Computed values

trigonal HgScNpO6 (space group P312, no. 149) by r2SCAN → conduction-band density-of-states effective mass 14 m_0, CB effective density of states at room temperature 1.4e+21 cm^-3, energy of the next conduction band above the lowest one 0.22 eV, valence-band hole effective mass 3.4 m_0, hole DOS effective mass 5.7 m_0, hole effective density of states (Nv) at room temperature 3.5e+20 cm^-3
orthorhombic Y3RhIr2Al2Sn (space group Amm2, no. 38) by r2SCAN → calculated density 8.66 g/cm3
tetragonal La2MnAgC (space group P4/mmm, no. 123) by r2SCAN → Mn–C nearest-neighbor distance 1.97 Å, La–C nearest-neighbor distance 2.68 Å, La–Ag nearest-neighbor distance 3.33 Å
Ti3NiIr2In2Ga (space group Amm2) by r2SCAN → rigidity modulus 80.9 GPa, Young modulus 209 GPa, Poisson's ratio (μ) 0.29, calculated density 10.3 g/cm3, modulus of hydrostatic compression 167 GPa, universal elastic anisotropy index 0.10